Computed values

Within ωB97X-D3(BJ), gaseous W(iPr)Cl5 (name: pentachloro(isopropyl)tungsten) is found to have a largest Cl-W-Cl angle of 167 degrees.